* gaseous MoCp2Br⁺, singlet, cation of: bromobis(cyclopentadienyl)molybdenum: ωB97X-D3(BJ) (remark: a ground state's spin is unsure) Hirshfeld charge on Mo 0.53 e, sum of Hirshfeld atomic charges over each C5H5 ligand 0.29 e, Hirshfeld charge on Br -0.10 e